At the a learned potential, quasi-harmonic to first order, on a structure that the potential relaxed and DFT didn't level, Cu₂AlBS₄ (space group I-4) shows an α_c (300 K, MLIP) of -0.8 ppm/°C.
At the DFT-r2SCAN level, Cd₃BeSe₄ (space group P-43m) shows a bulk modulus of 57 GPa.
According to HSE06 with spin-orbit coupling, on the junction's k-mesh, Na4Ba3P4 (space group Immm) has a calculated bandgap of the junction crystal including SOC of 0.92 eV.
According to optB86b-vdW, AlS (space group P63/mmc) has a magnetic moment per atom of 0.00 μB/atom.